Calculated properties

Calculations on an unsupported 6-cation-layer Hf0.5Zr0.5O2 (010) slab cleaved from the antipolar Pbca phase (10.0 × 5.2 × 5.1 Å cell setting, Hf/Zr ordered in alternate layers, substitutional NH on 2 O site(s) per 51 Å² of each surface) with r2SCAN on r2SCAN+rVV10 geometries (remark: not checked against measurements; the bare film is only metastable) yield a total-energy change per substitution of NH for O on the bare film, with uptake of NH3 and release of H2O (negative when energetically favoured) of 0.948 eV. With LDA on r2SCAN+rVV10 geometries, we obtain for an isolated slab with 3 metal-atom layers built from bulk ferroelectric Pca21 ZrO2 in the (001) orientation (c-axis polarization, per 27 Å² cell: 1 extra F⁻ on the positive side, 1 F in place of O on the negative side) (remark: not checked against measurements; the bare film is only metastable) a reaction energy per pair of surface charges added to the bare film, consuming HF and releasing H2O (negative = favorable) of -4.071 eV. Calculations on an isolated slab with 8 metal-atom layers built from bulk ferroelectric Pca21 HfO2 in the (011) orientation (P along c, adsorption of 1 NH2⁻ on the P+ surface and 1 H⁺ on the P− surface per 37 Å²) with one-shot HSE06 on r2SCAN+rVV10 orbitals and geometries (remark: not checked against measurements; the bare film is only metastable) yield a NH3 uptake energy of the bare film, normalised to the number of charge pairs placed on its faces (negative if favourable) of -2.143 eV.